Simulation summary

Within r²SCAN, MnFeB3 (space group Cmcm) is found to have a largest site-resolved magnetic moment of 2.59 μ_B, a Js of 0.00 T, a magnitude of the spin polarisation of the Fermi-level density of states of 0.00 % and a min(E_non-FM) − EFM of -77 meV per magnetic atom.

Sc3Bi2Te (space group I4/mmm) was studied in r²SCAN, where its incompressibility equals 65 GPa.